{"formula": "4H-CSi", "sg": "#186", "case": "substitutional Ag on the Si site (Ag_Si), Wyckoff 2b site, 4-fold coordinated by C, mean neighbour distance 1.89 Å", "xc": "hybrid DFT (HSE06)", "distance from the Ag atom to its nearest neighbour, C (charge +1) [Å]": 2.12, "displacement of the Ag atom from the lattice site (charge +1) [Å]": 0.01, "distance from the Ag atom to its nearest neighbour, C (charge 0) [Å]": 2.13, "displacement of the Ag atom from the lattice site (charge 0) [Å]": 0.01, "distance from the Ag atom to its nearest neighbour, C (charge -1) [Å]": 2.12, "displacement of the Ag atom from the lattice site (charge -1) [Å]": 0.05}